{"compound": "orthorhombic Li2Sr2CTe(100) surface", "space_group": "Pmn21", "system": "6.2 Å slab", "method": "PBE+D3(BJ)", "ionization energy [eV]": 2.92}